Computed values

DFT (PBE) gives Al3Mg5 (Amm2) an atomic volume of 20 A^3/atom. DFT (PBEsol) predicts that TaTiCo6 (P-6m2) has a frequency of the lowest Γ-point optical mode (negative values denote imaginary frequencies) of 124.1 cm⁻¹, a phonon-limited basal-plane resistivity at 300 K of 19.70 μΩ-cm, a 300 K lattice-scattering resistivity along c of 17.79 μΩ-cm, an e-ph coupling constant of 0.287 and an electron mean free path λ (300 K) of 5.324 nm.